Simulation summary

* clean (100) surface of silicon with p(2×2) ordering of buckled dimers, surface Si atom (bonded to H and 3 Si; 0.5 Å below the adsorbate-free surface's top heavy atom) beside intact adsorbed SiH3(NiPr2), 0.85 nm⁻² coverage: r2SCAN ΔSCF on r2SCAN+rVV10 geometries (remark: its lab check passed, but had no case like this; at best metastable, as a reacted form is lower) Si 2p3/2 core-level binding energy (CLBE, from the surface's pre-adsorption vacuum level, aligned to one measured peak) 104.83 eV, Si 2p3/2 relative binding energy (substrate line set to zero) 0.58 eV, initial-state component of the Si 2p3/2 binding energy shift with respect to the substrate line 0.55 eV, final-state component of the Si 2p3/2 CLS (referenced to the substrate line) 0.03 eV
* dried amorphous SiO2, with strained, exposed Si and 1.4 free OH per nm², surface Si atom (bonded to 5 O; 2.0 Å below the adsorbate-free surface's top heavy atom) beside intact adsorbed BF3, coverage 0.69 per nm²: PBEsol ΔSCF on r2SCAN+rVV10 geometries (remark: its lab check passed, but had no case like this; one small patch, and a learned potential made the glass; the surface is metastable, as it has a lower form; at best metastable, as a reacted form is lower) Si 2p3/2 core-level binding energy (CLBE, from the surface's pre-adsorption vacuum level, aligned to one measured peak) 109.47 eV, Si 2p3/2 relative binding energy (substrate line set to zero) 0.90 eV